HISS gives an O vacancy with added H near the interface of amorphous SiO2 on amorphous InGaZnO4 (model 2) (3.4 Å into the amorphous InGaZnO4 from interface 2) (remark: one site in one model; includes a wider rearrangement of the stack; a lower structure may be missing; the passivant doesn't stay bonded at the defect; its depth differs with its charge; not checked against measurements) a hydrogen binding energy (positive when bound, relative to the free atom) for EF at the top of the valence band of amorphous InGaZnO₄ of 6.12 eV and a H binding energy with EF at midgap of a-InGaZnO₄ (free-atom reference, positive = bound) of 4.34 eV.